DFT results

Within r²SCAN, a (10-10)-oriented LaScNiP2 surface (P63mc) (6.9 Å film) is found to have a mean NN distance of 2.514 angstrom, a height difference between the highest and lowest nuclei in the film of 5.308 angstrom and a min. internuclear distance of 2.226 angstrom. FrLiHgSe2 (I-4m2) was studied in PET-MAD-S 1.6 (machine-learned potential), where its ΔE_f equals -1.0 eV atom⁻¹. VCu2 (I4/mmm) was studied in r²SCAN, where its lattice parameter a equals 2.518 angstrom, its lattice parameter c equals 11.37 angstrom, its crystallographic density D_x equals 8.201 g/cm³, its mean NN distance equals 2.518 angstrom and its min. internuclear distance equals 2.518 angstrom. Within HSE, a neutral Mg vacancy (next to 4 Te) in Mg4STe3 (Pmm2) (32-atom cell) is found to have a computed largest gap near E_F of 1.685 eV, a total spin magnetic moment of the cell of 1.999 μB and a max. atomic spin moment m_s of 0.307 μB. Within HSE, a (010)-oriented K2CuNbSe4 surface (Fddd) (10.0 Å film) is found to have a computed VBM–CBM gap of 1.8 eV. a (10-10)-oriented La2Pd3Zn6 surface (P-62m) (13.2 Å film) was studied in r²SCAN (remark: doubtful), where its density of states within about 0.2 eV of the Fermi energy equals 0.473 states/eV per atom. SrSnS3 (R-3) was studied in GGA-PBEsol, where its bulk modulus B_0 equals 55 GPa. Within GGA-PBEsol, a (10-10)-oriented Mg3RhPt2In3 surface (P-62m) (20.0 Å film) is found to have an E_vac − E_F of 4.2 eV. Within HISS, RuCo5Cu2 (P-6m2) is found to have a density of states within about 0.4 eV of the Fermi energy of 0.382 states/eV per atom, a spin polarization near E_F of -41.68 % and a max. atomic spin moment m_s of 2.030 μB. zinc tungstate (P21/c) was studied in r²SCAN (remark: doubtful: the cells may differ in a second way, such as a distortion that only some of them made, so their differences needn't come from the stated change), where its computed VBM–CBM gap equals 1.1 eV. Li-site Si (site 3 of 3) in Li7TaO6 (R3) (3.57% Si) was studied in r²SCAN, where its total spin magnetic moment of the cell equals 1 μB. a (010)-oriented TiNb2Mo3 surface (Cmm2) (6.8 Å film) was studied in PET-MAD-S 1.6 (machine-learned potential), where its specific surface energy equals 2.6 J m⁻². ordered Hf0.25Zr0.75N (P-6m2) was studied in r2SCAN+D3(BJ)-ATM, where its density of states within about 0.4 eV of the Fermi energy equals 0.252 states/eV per atom. Within r2SCAN+rVV10, a (11-20)-oriented CoPtNi2Si5 surface (P3m1) (3.7 Å film) is found to have a specific surface energy of 1.6 J m⁻². Within GGA-PBEsol, Fe-site In in B2 CoFe (1 in 16) is found to have a density of states within about 0.4 eV of the Fermi energy of 0.832 states/eV per atom, a spin polarization near E_F of -60.48 %, a total spin magnetic moment of the cell of 67.92 μB and a max. atomic spin moment m_s of 2.756 μB. Ga substituting for Zn in Cu2ZnSiS4 (Pmn21) (1 in 4) was studied in r2SCAN+D3(BJ), where its total spin magnetic moment of the cell equals 1 μB and its max. atomic spin moment m_s equals 0.240 μB.